Simulation summary

At the HSE06 hybrid DFT level, a Sb$_{La}$ center in rhombohedral lanthanum aluminium oxide shows a nearest-neighbour Sb–O distance, charge state +2 of 2.04 angstrom, an off-centre displacement of the Sb atom at charge +2 of 0.65 angstrom, a nearest-neighbour Sb–O distance, charge state 0 of 2.20 angstrom and an off-centre displacement of the Sb atom at charge 0 of 0.53 angstrom.